Computed values

LiNa2P (space group P63/mmc, hexagonal)
functional: DFT (PBEsol)
lowest ω_opt(Γ) (< 0 if imaginary): 104.2 cm^-1

CdSnPAs (space group I212121), -1% biaxial strain in the (100) plane
functional: PET-OMAD-S (machine-learned potential)
lowest ω_opt(Γ) (< 0 if imaginary): 50.97 cm^-1

BiSbTl2 (space group I-42d, tetragonal)
functional: MACE-MPA-0 (machine-learned potential)
lowest ω_opt(Γ) (< 0 if imaginary): 18.51 cm^-1

Cd2HgS2Se (space group P1, triclinic)
functional: HSE06 hybrid DFT
lowest ω_opt(Γ) (< 0 if imaginary): 26.76 cm^-1

Ca3Cu2Mg (space group P4/mmm, tetragonal)
functional: r2SCAN meta-GGA
lowest ω_opt(Γ) (< 0 if imaginary): 70.72 cm^-1

GeLi2MoN4 (space group I-4, tetragonal)
functional: r2SCAN meta-GGA
lowest ω_opt(Γ) (< 0 if imaginary): 244.1 cm^-1

RhTiZr (space group P4/nmm, tetragonal)
functional: DFT (PBEsol)
lowest ω_opt(Γ) (< 0 if imaginary): 93.73 cm^-1

AlIn3N4 (space group Pm-3m, cubic)
functional: PET-OMat-S (machine-learned potential)
lowest ω_opt(Γ) (< 0 if imaginary): -258.8 cm^-1

Hf3In (space group Pm-3n), at 6 GPa
functional: MACE-MPA-0 (machine-learned potential)
lowest ω_opt(Γ) (< 0 if imaginary): 76.96 cm^-1

AlZn3 (space group R-3m, rhombohedral), (0001)-plane biaxial strain: -1.5%
functional: DFT (PBEsol)
lowest ω_opt(Γ) (< 0 if imaginary): 108.8 cm^-1

CsSe3Sn (space group P-1, triclinic)
functional: r2SCAN meta-GGA
lowest ω_opt(Γ) (< 0 if imaginary): 38.54 cm^-1
mean electronic dielectric constant ε∞: 5.296
directionally averaged long-wavelength refractive index: 2.301

PdAl2 (space group Fm-3m)
functional: DFT (PBEsol)
lowest ω_opt(Γ) (< 0 if imaginary): 242.1 cm^-1

La2IrPd (space group Amm2)
functional: DFT (PBEsol)
lowest ω_opt(Γ) (< 0 if imaginary): 60.97 cm^-1
λep: 0.368
electron MFP at 300 K: 7.125 nm

AlKSe2 (space group R-3m, rhombohedral)
functional: BEEF-vdW
lowest ω_opt(Γ) (< 0 if imaginary): 96.48 cm^-1

GeNaSb (space group R3m, rhombohedral)
functional: SevenNet-l3i5+D3(BJ) (machine-learned potential)
remark: doubtful: it relaxed to a cell whose proportions differ from the given one's by over 8%
lowest ω_opt(Γ) (< 0 if imaginary): 96.20 cm^-1

HfS6Ti2 (space group R-3, rhombohedral), lattice parameters set to HfZr2S6 values
functional: HSE06+D3
lowest ω_opt(Γ) (< 0 if imaginary): 67.34 cm^-1

AsGaIn3Sb3 (space group R3m, rhombohedral)
functional: DFT (PBEsol)
lowest ω_opt(Γ) (< 0 if imaginary): 27.96 cm^-1

KSr2SbO (space group P4/mmm)
functional: MACE-MPA-0 (machine-learned potential)
lowest ω_opt(Γ) (< 0 if imaginary): 48.32 cm^-1

AlCo2Ge2 (space group P-3m1, trigonal), (0001)-plane biaxial strain: +2%
functional: HSE06 hybrid DFT
lowest ω_opt(Γ) (< 0 if imaginary): 128.5 cm^-1

wurtzite BeO, applied [11-20]–[0001] shear of +3.6%
functional: r2SCAN meta-GGA
lowest ω_opt(Γ) (< 0 if imaginary): 337.2 cm^-1
mean κ_lat (T = 300 K): 331.9 W m⁻¹ K⁻¹
lattice contribution to the thermal conductivity normal to the c axis at 300 K: 334.8 W m⁻¹ K⁻¹
lattice thermal conductivity in the c direction at 300 K: 326.2 W m⁻¹ K⁻¹
isotopically pure lattice thermal conductivity κ_pure at 300 K, averaged over x, y and z: 339.2 W m⁻¹ K⁻¹
measured: unstrained BeO (P63mc): thermal conductivity = 220 W/(m K); unstrained BeO (bromellite, P63mc): thermal conductivity = 370 W/(m K) (in the basal plane)

AgIrTi2 (space group P4/mmm, tetragonal), lattice parameters set to Sc2IrAg values
functional: MACE-MPA-0 (machine-learned potential)
lowest ω_opt(Γ) (< 0 if imaginary): -76.52 cm^-1

AsGaIn4Sb4 (space group Imm2, orthorhombic), (001)-plane biaxial strain: -1.2%
functional: PET-OMat-S (machine-learned potential)
lowest ω_opt(Γ) (< 0 if imaginary): 33.45 cm^-1

AlAsGaN (space group P-4m2, tetragonal)
functional: PET-OMat-S (machine-learned potential)
lowest ω_opt(Γ) (< 0 if imaginary): 64.03 cm^-1

CoNi2Sc3 (space group P4/mmm, tetragonal)
functional: HSE06 hybrid DFT
remark: doubtful
lowest ω_opt(Γ) (< 0 if imaginary): 112.5 cm^-1